Crystal, Space group, experiment, Functional, Remark, Energy of formation [eV/atom]
tetragonal LiRuBr4, I-4, -, SCAN+rVV10, -, -0.70
cubic Sc3CoAl4, Im-3m, -, PBEsol, -, -0.26
wolframite-type magnesium molybdate, -, "MgMoO4 (C2/m): formation enthalpy -329.9 kcal/mol, or -2.384 eV/atom (298 K)", HSE06, -, -2.28
Ru5TiSi4, P4/mmm, -, MS2, doubtful: it includes the strain energy of another functional's geometry, -0.61
tetragonal Cu5PdSn2, I4/mmm, -, PET-OMAD-S (machine-learned potential), -, -0.09
tetragonal SrAg2GaGe, I4mm, -, HSE06, -, -0.32
trigonal RbCaSbI6, P312, -, MACE-MPA-0 (machine-learned potential), -, -1.21
monoclinic Ga2AlB3N2As4, Cm, -, WC, doubtful: it includes the strain energy of another functional's geometry, -0.20
chalcopyrite zinc silicon arsenide, I-42d, "formation enthalpy -92.9 kJ/mol, or -0.241 eV/atom", PET-MAD-S 1.6 (machine-learned potential), -, -0.28
trigonal Ge2Si, P3m1, -, WC, -, 0.02
Ba2AlNbO6, P4/mmm, -, PBEsol, -, -3.05
orthorhombic InScAl3Sb5, Imm2, -, PBEsol, -, -0.14
tetragonal LiYTe2, I4_1/amd, -, WC, -, -1.33
tetragonal TiPtCu2, P4/mmm, -, PBEsol, -, -0.29
AgSc2AsSe2, I-4m2, -, PET-OMAD-S (machine-learned potential), -, -0.90
triclinic In2AsPSe8, P1, -, r2SCAN+D3(BJ), -, -0.29
tetragonal RbKZnO2, I4mm, -, LDA, -, -1.53
LaIrSi3, I4mm, -, OFR2, -, -0.88
trigonal ordered Ga1.5Al1.5NSb2, P3m1, -, LAK, doubtful: it includes the strain energy of another functional's geometry, 0.10
MoSi, Pm-3m, -, r2SCAN, -, -0.04
Cs2PtCl2Br2, Pmm2, -, TM, -, -1.38
tetragonal La3O4At, P4/mmm, -, r2SCAN, -, -3.46
CuSc2CrO6, C2/m, -, SOGGA, doubtful, -2.37
Ta4CoSi, I422, -, HSE06, -, -0.39